DFT results

With r2SCAN+rVV10, we obtain for a surface Co atom (bonded to H and 9 Co; level with the adsorbate-free surface's top heavy atom; one of 6 alike) beside the adsorbed product of the step SiH2* → SiH* + H* (earlier: SiH4 dissociates at its bond to H, then the fragment gives H to the face) on Co(0001) (clean surface) (surface coverage 1.19 nm⁻²) (remark: the product may have lower forms) a length of the Co–H bond of 1.78 Å, a lower end of the Co–Co bond-length range of 2.40 Å and a largest bonded Co–Co distance of 2.48 Å.